Computed values

hexagonal SrZn5 (space group P6/mmm) | DFT-r2SCAN | interband part of Im ε(ω) at a photon energy of 0.5 eV 91 | interband part of Im ε(ω) at a photon energy of 0.75 eV 22 | interband part of Im ε(ω) at a photon energy of 1 eV 16 | interband part of Im ε(ω) at a photon energy of 1.25 eV 16 | interband part of Im ε(ω) at a photon energy of 1.5 eV 22 | interband part of Im ε(ω) at a photon energy of 2 eV 24